Simulation summary

According to DD-PBE0, an interstitially incorporated H₂ molecule in amorphous-phase InGaZnO₄ (E_F at the CBM, relative to H₂ gas) (remark: a learned potential made the glass; not checked against measurements) has a site-to-site scatter (one standard deviation) of formation energies beside voids, with H₂ remaining whole in charge state 0 of 0.09 eV.
According to HSE, one extra H2O molecule (intact or dissociated into two OH groups) in amorphous In-Ga-Zn-O (In:Ga:Zn = 1:3:2) (Fermi level at the conduction band minimum, against water vapour) (remark: a learned potential made the glass; not checked against measurements, and a related check on crystals missed; without dispersion) has a standard deviation over sites beside voids of the formation energy (charge 0, as two hydroxyls) of 0.28 eV and a standard deviation over sites beside voids of the formation energy (charge 0, as a whole molecule) of 0.20 eV.
According to r²SCAN, amorphous In₂O₃ with one added water molecule (intact or forming two hydroxyl groups) (Fermi level at the conduction band minimum, against water vapour) (remark: a learned potential made the glass; not checked against measurements, and a related check on crystals missed; without dispersion) has a standard deviation over sites beside voids of the formation energy (charge 0, as two hydroxyls) of 0.27 eV and a standard deviation over sites beside voids of the formation energy (charge 0, as a whole molecule) of 0.27 eV.
At the HSE06 (relaxed in HSE06) level, an interstitial N2 molecule in amorphous In-Zn oxide (In:Zn = 5:1) (Fermi level at the conduction band minimum, against N2 gas) (remark: a learned potential made the glass; not checked against measurements; without dispersion) shows a site-to-site standard deviation of the formation energy E_f in the 0 charge state (sites beside voids) of 0.37 eV.